Computed values

compound & symmetry & functional & remark & enthalpy of mixing ΔH$_{mix}$ from the P$\bar{3}$m1 end members Ca$_3$Zn$_2$Ga and Sr$_3$Zn$_2$Ga [meV per atom] \\
\hline
Ca1 Ga2 Sr5 Zn4 & No. 156 & AM05 & doubtful: it includes the strain energy of another functional's geometry & 7.380 \\